First-principles data

When Si on As's site next to Te on As's site in zinc-blende GaAs (space group F-43m) is calculated with HSE06 hybrid DFT, the binding energy E_b for Si_As (q = -1) + Te_As (q = +1) -> (Si_As-Te_As) (q = 0) (positive = bound) is 0.29 eV.